Q: What does PET-OMat-S (machine-learned potential) give for CdHg4Zn3Te8 in R3m?
A: The ΔEf is -0.30 eV atom⁻¹.

Task: estimate the r2SCAN result for Pb₆HgS₆Se in R3m.
Answer: ΔEf -0.44 eV atom⁻¹